HSE06 hybrid DFT predicts that V_Au in Au2S2Sr (I41/amd) has a charge-state transition level (−1/+1) referenced to the VBM of 0.51 eV and a charge-state transition level (−1/+1) under the CBM of 1.91 eV. r2SCAN meta-GGA predicts that a dilute B solute on O's site in TiRu3O8 (Immm) (remark: with a chemical potential of -1.79 eV for the replaced atom) has an enthalpy of dissolution of the solute from its elemental form of 1.88 eV. r²SCAN with HSE06 band edges predicts that Mg_Li in CsLiO4S (Pnma) (in the growth limit that most favours this defect) (remark: The perfect crystal gains by a distortion that a defect or a carrier set off in another calculation, so it is probably unstable at 0 K, and these numbers are for the undistorted form) has a formation energy for EF in the middle of the band gap of 0.78 eV. HSE06 hybrid DFT gives In_Cu in CuAu-type CuInS2 (remark: further charges may be stable) a charge-state transition level (+1/+2) referenced to the VBM of 1.15 eV, a charge-state transition level (+1/+2) under the CBM of 0.04 eV, a charge-state transition level (0/+1) referenced to the VBM of 1.18 eV and a donor ionization energy (0/+1) of 0.01 eV. r²SCAN with HSE06 band edges gives interstitial H in Be2GeSiAs4 (I-4) (in the growth that favours it most) a formation energy for EF in the middle of the band gap of 2.03 eV. HSE06 hybrid DFT gives a (10-14) slab of HfMgN2 (R-3m) (outermost layer HfMgN2, subsurface HfMgN2, from the bulk band edges) a VBM depth below vacuum of 4.69 eV. r2SCAN meta-GGA predicts that the (10-10) surface of YMgTl (P-62m) (ending in YMgTl over Mg) has a vacuum work function of 3.62 eV. HSE06 hybrid DFT predicts that interstitial Sc in Sc2SeS2 (Immm) (remark: further charges may be stable) has a charge-state transition level (+2/+3) referenced to the VBM of 1.75 eV and a charge-state transition level (+2/+3) under the CBM of 0.38 eV.